First-principles data

- AgGaO2 (silver gallate) [I-42d], (110) surface, 7.2 Å film: GGA-PBEsol conduction band minimum below the vacuum level 5.41 eV
- KBiS2 (potassium bismuth disulfide) [R-3m], (11-20) surface, 6.1 Å film: r²SCAN mean distance to the closest neighbouring atom 2.860 Å, vertical distance between the film's topmost and bottommost nuclei 4.537 Å, minimum interatomic distance 2.701 Å
- AuLaO2 [P63/mmc]: GGA-PBEsol lattice parameter a 3.854 Å, length of lattice vector c 11.81 Å
- scheelite-type zirconium orthogermanate, (001) surface, 5.3 Å film: GGA-PBE computed lowest direct bandgap 3.666 eV
- ordered LiTa0.5Nb0.5O3 [R3]: AM05 computed maximum gap around the Fermi energy 3.506 eV, computed E_gap (HOMO-LUMO) 3.506 eV
- ordered In0.2Al0.8Sb [Cm], Cd_{Al} center (site 3 of 4), 1 in 12: PET-OMat-S (machine-learned potential) substitution energy E_sub 0.47 eV
- ordered Si2.25Ge0.75N4 [P1], Vac_{N}× center (site 6 of 16), 28-atom cell: revTPSS (remark: doubtful: the moment doesn't fit the electron count, so bands are partly filled on this k-mesh) cell spin magnetic moment 0.500 μB, highest spin moment of any atom 0.084 μB
- Ta2O5 (ditantalum pentoxide) [Pmmn], (010) surface, 6.6 Å film: GGA-PBEsol (remark: doubtful: it includes the strain energy of another functional's geometry) specific surface energy 0.92 J m-2